PBEsol predicts that LaCuAl4Si2 [P4/mmm] has an ω_ln of 16.4 meV, a clean-limit London penetration depth of 57 nm, an intrinsic coherence length ξ_0 of 201 nm, a spread of SC gap Δ(k) over the FS of 48 % and a λ × mean-squared phonon energy of 344 meV².